{"compound": "RuSi", "space_group": "Immm", "method": "r²SCAN", "interband ε2 (3 eV)": 15, "interband ε2 (5 eV)": 10}
{"compound": "Ra3Fe2O6", "space_group": "I4/mmm", "method": "HSE", "sizes of the largest moments within atomic spheres (Fe) [μB]": 3.77, "sizes of the largest moments within atomic spheres (O) [μB]": 0.22}
{"compound": "Na2Pb3NpS6", "space_group": "C2/m", "method": "HSE", "calculated least direct gap [eV]": 2.25}
{"compound": "BaMgCr2O8", "space_group": "P-3m1", "method": "r²SCAN", "energy above hull [meV/atom]": 5, "cohesive energy [eV/atom]": 5.21, "density [g/cm³]": 3.52}
{"compound": "La2IrPd3As4", "space_group": "P-4m2", "method": "r²SCAN", "hydrostatic bulk modulus [GPa]": 126}
{"compound": "Ti2TaSb", "space_group": "Ama2", "method": "r²SCAN", "electrons per atom (filled shells, Sb 5p)": 3.7, "band centre from the Fermi level (filled shells, Sb 5p) [eV]": -4.36}
{"compound": "NaCo2Mo2O10H3", "space_group": "C2/m", "method": "r2SCAN+U", "mean Bader basin volume (Na) [Å³]": 8.7, "mean Bader basin volume (Co) [Å³]": 9.2, "mean Bader basin volume (Mo) [Å³]": 10.6, "mean Bader basin volume (O) [Å³]": 15.0, "mean Bader basin volume (H) [Å³]": 1.5}
{"compound": "TlPu2Br6", "space_group": "P-31m", "method": "r2SCAN+U", "net magnetic moment [μB per atom]": 1.22}